Calculated properties

| crystal | system | method | remark | result |
|---|---|---|---|---|
| CH3C(CH)OH adsorbed on Ni/Si-terminated NiSi(111) | - | RPBE//rev-vdW-DF2 | the same calculation in rev-vdW-DF2 missed its lab check | formation energy (against CH4(g), H2O(g) and H2(g)) 3.52 eV |
| amorphous TiO2 with 4.1 OH per nm² | reaction [C4H9S]* + Ru(tmm)(CO)3 → [C4H9S]Ru(tmm)(CO)2* + CO (Ru(tmm)(CO)3 = tricarbonyl(trimethylenemethane)ruthenium) at a full inhibitor layer of butanethiol (bound by BuSH + OH* → C4H9S* + H2O; 2.7 per nm²), 1.46 nm² cell, gas at 10 Pa | transition-state theory on r²SCAN+rVV10 | not checked against measurements; from a constrained structure, not a true saddle; one patch of a glass that a learned potential made; with estimated vibrations | Arrhenius activation energy of the reaction from the adsorbed state (250 °C) 1.39 eV; log10 of the prefactor of the reaction from the adsorbed state in s⁻¹ (250 °C) 12.7; log10 of the rate constant of the reaction from the adsorbed state in s⁻¹ (250 °C) -0.6; log10 of the reverse rate constant in s⁻¹ (250 °C) 9.9; log10 of the reaction probability per collision (250 °C) -12.0 |